First-principles data

| Formula | Symmetry | Method | Heat of formation [eV per atom] |
|---|---|---|---|
| Li2BiInS4 | C2/c | r2SCAN meta-GGA | -0.96 |
| Ba2SeO5 | I4mm | r2SCAN meta-GGA | -2.07 |
| BaAs4O6S | P6/mmm | rev-vdW-DF2 | -1.48 |
| CuAl4 | P4/mcc | DFT (PBE) | 0.00 |
| Cu5Te3Se2 | Pmmn | r²SCAN+rVV10 | -0.09 |
| Ti2Re | P-3m1 | r2SCAN meta-GGA | -0.34 |
| CsBi2Br7 | P-1 | r²SCAN+rVV10 | -1.10 |
| NaTlO | C2/m | r²SCAN+rVV10 | -1.10 |